Simulation summary

Formula; Space group; Theory; Bulk modulus [GPa]
W2Pd3Pt3; C222; MACE-MPA-0 (machine-learned potential); 262
La2WN4; Fddd; PET-MAD-S 1.6+D3(BJ) (machine-learned potential); 126
Ag3PdZn2Si4; C2; PET-OMAD-S (machine-learned potential); 101
NaLiMnBr4; #82; HSE06; 8
AuGeP2; I-42d; PBEsol; 90
Ca4Au3Bi; #166; r²SCAN; 42
Al5P2AsSb2; Imm2; PET-OMAD-S (machine-learned potential); 65
GaAl2In3P3Sb3; #25; PET-MAD-S 1.6 (machine-learned potential); 57
Y4SiPTe2; #10; PBEsol; 73
Hf2CoNi6; C2/m; PBEsol; 212
Cs2Rb2HgBi2; #166; PBEsol; 10
nickel diantimonide; #205; SevenNet-0 (machine-learned potential); 95
SrPdAg; #74; HSE06; 61
LiScAuAl; #216; PET-OMat-S (machine-learned potential); 92
Nb8W; #139; PBEsol; 193
ZrCoNiSn; #216; MACE-MPA-0 (machine-learned potential); 155
Y4InS3; I4/mmm; HSE06; 79
stannite-type AZTS; -; r²SCAN; 62
Ta4Nb2Mo; #65; PBEsol; 204
Zr4MoGa3; #140; MACE-MPA-0 (machine-learned potential); 110
La2CoAg; #11; PBEsol; 56
Pt4NiAu; #123; EAM (force field); 217
Li2IrI2Br4; #12; rVV10; 20
Cu4Ga3AlO8; #164; MACE-MPA-0 (machine-learned potential); 143
TiMoCoAl; #216; PBEsol; 166
Nb4VC5; #12; MACE-MPA-0 (machine-learned potential); 314
PtNi3Ge4; Pm; MACE-MPA-0 (machine-learned potential); 124
Ga2Al3Sb4P; #8; MACE-MPA-0 (machine-learned potential); 55
GaAl4B3P8; #8; PET-MAD-S 1.6 (machine-learned potential); 98
Cd3Hg2S3Se2; #5; PET-MAD-S 1.6 (machine-learned potential); 53
Fe2PtAl3; #123; MACE-MPA-0 (machine-learned potential); 172
silver aluminium diselenide; #115; r²SCAN; 60